Computed values

r2SCAN+rVV10 on rescaled r2SCAN geometries predicts that the F–vacancy complex in Os (P6$_3$/mmc) (vacancies in equilibrium, under 1 bar of F2, if no compound forms) (remark: not checked against measurements) has a log10 of the fluorine solubility (atoms per host atom) at 100 °C of -44.5, a log10 of the fluorine solubility (atoms per host atom) at 400 °C of -26.4 and a log10 of the fluorine solubility (atoms per host atom) at 800 °C of -18.0.